Calculated properties

DFT (r2SCAN) gives F at an interstitial site in monoclinic HfO₂ (M_tot = 1 μ_B at q = 0, M_tot = 0 μ_B at q = -1, metastable state at q = 0) (remark: this method missed its lab check) a (0/-) CTL above the VBM of 0.58 eV and a (0/-) CTL below the CBM of 4.01 eV.
G0W0@r²SCAN + r²SCAN relaxation energies gives a substitutional Nb impurity at the C site in 3C-SiC (F4̄3m) (remark: less sure for a partly filled d or f shell; an unsure finite-size correction; a charge may not be stable; not converged with the cell's size; not checked against measurements) a (3+/2+) CTL above the VBM of 0.62 eV.
hybrid DFT (HSE06) gives Mn at an interstitial site in alpha-Si₃N₄ (remark: a lower state may be missing; less sure for a partly filled d or f shell; the host's gap may be too narrow; this method missed its lab check) a (2+/+) CTL above the VBM of 3.38 eV, a (2+/+) CTL below the CBM of 2.75 eV, a (+/0) CTL above the VBM of 4.74 eV, a (+/0) CTL below the CBM of 1.39 eV, a (0/-) CTL above the VBM of 5.14 eV and a (0/-) CTL below the CBM of 0.99 eV.
hybrid DFT (HSE06) gives substitutional Au on the S site in freestanding 2H-MoS₂ monolayer (remark: such values missed their lab check) a (+/0) CTL above the VBM of 0.93 eV, a (+/0) CTL below the CBM of 1.29 eV, a CTL (+1/0) w.r.t. vacuum of -5.45 eV, a (0/-) CTL above the VBM of 1.85 eV, a (0/-) CTL below the CBM of 0.37 eV and a CTL (0/-1) w.r.t. vacuum of -4.53 eV.